Calculated properties

rutile GeO2 (P42/mnm), Zn on Ge's site by r²SCAN -> dNN(Zn–O) at q = -1 1.93 angstrom, Zn off-site displacement, q = -1 0.00 angstrom, dNN(Zn–O) at q = -2 1.99 angstrom, Zn off-site displacement, q = -2 0.00 angstrom